formula	symmetry	method	remark	E$_{mix}$ (ref. ScAlCl$_{6}$ and ScAlBr$_{6}$, both R$\bar{3}$) [meV/atom]
AlScBr$_{5}$Cl	P1, triclinic	PW91	doubtful: it includes the strain energy of another functional's geometry	4.855
AlScBr$_{2}$Cl$_{4}$	P$\bar{1}$, triclinic	MS2	doubtful: it includes the strain energy of another functional's geometry	10.56